DFT results

r2SCAN meta-GGA run on triclinic Ga7 In1 O28 Si8 (P1, no. 1) finished: shear modulus = 65 GPa, Young's modulus = 165 GPa
r²SCAN+rVV10 run on orthorhombic Ir1 Na1 O3 (Cmcm, no. 63) finished: shear modulus = 61 GPa, Young's modulus = 155 GPa
r2SCAN meta-GGA run on orthorhombic Pd2 Si1 Zn1 (Cmcm, no. 63) finished: shear modulus = 46 GPa, Young's modulus = 124 GPa
r2SCAN meta-GGA run on tetragonal Bi1 Y5 Zn2 (I4/mcm, no. 140) finished: shear modulus = 32 GPa, Young's modulus = 82 GPa
r²SCAN+rVV10 run on orthorhombic B1 Sc4 Se3 (Cmmm, no. 65) finished: shear modulus = 65 GPa, Young's modulus = 158 GPa
r²SCAN+U+rVV10 run on monoclinic O9 V4 Zn2 (C2/c, no. 15) finished: shear modulus = 66 GPa, Young's modulus = 175 GPa
r2SCAN meta-GGA run on monoclinic Ga1 Ge1 Sm2 (P2_1/m, no. 11) finished: shear modulus = 52 GPa, Young's modulus = 126 GPa
r²SCAN+U run on Sr7Mn4O15 (P21/c) finished: shear modulus = 67 GPa, Young's modulus = 168 GPa